Compound  System  Theory  Remark  lg θ<sub>eq</sub> for molecular adsorption at 250 °C, with no reactions considered
TiN(111) with a full monolayer of O at the next-layer N lattice sites and 1/3 ML H bonded to O  butanethiol adsorbed, 0.93 nm² supercell, gas pressure 10 Pa  transition-state theory on rev-vdW-DF2//r2SCAN+rVV10  not checked against measurements  -6.7
amorphous Si<sub>3</sub>N<sub>4</sub> with surface densities of 4.3 NH<sub>2</sub> and 4.3 NH per nm²  tricarbonyl(trimethylenemethane)ruthenium adsorbed, 1.16 nm² supercell, gas pressure 10 Pa  transition-state theory on ωB97M-V//r2SCAN+rVV10  not checked against measurements; one patch of a glass that a learned potential made; the slab has a lower form  -7.0
amorphous SiO<sub>2</sub> with 4.1 OH per 100 Å² of surface  tricarbonyl(trimethylenemethane)ruthenium adsorbed on a full inhibitor layer of methanesulfonic acid (bound by MeSO3H + OH* → CH3SO3* + H2O; 3.4 per nm²), 1.45 nm² supercell, gas pressure 10 Pa  transition-state theory on rev-vdW-DF2//r2SCAN+rVV10  not checked against measurements; one patch of a glass that a learned potential made; the slab has a lower form; with estimated vibrations  -9.3
clean (110) facet of W  (dimethylamino)dimethyl(3,3,3-trifluoropropyl)silane adsorbed, 1.13 nm² supercell, gas pressure 10 Pa  transition-state theory on r2SCAN+rVV10  -  -1.5
clean (0001) facet of Ru  (cyclopentadienyl)tris(dimethylamido)hafnium adsorbed on a full inhibitor layer of pyridine (bound by pyridine → pyridine*; 2.5 per nm²), less one molecule per cell,, 1.57 nm² supercell, gas pressure 10 Pa  transition-state theory on optB88-vdW//r2SCAN+rVV10  not checked against measurements; with estimated vibrations  -2.6
amorphous HfO<sub>2</sub> with 6.7 OH per 100 Å² of surface  trichloro(cyclopentadienyl)hafnium adsorbed on a full inhibitor layer of (dimethylamino)trimethylsilane (bound by SiMe3(NMe2) + H* → SiC3H9* + C2H7N; 2.5 per nm²), 1.19 nm² supercell, gas pressure 10 Pa  transition-state theory on r2SCAN+rVV10  not checked against measurements; one patch of a glass that a learned potential made; with estimated vibrations  -7.5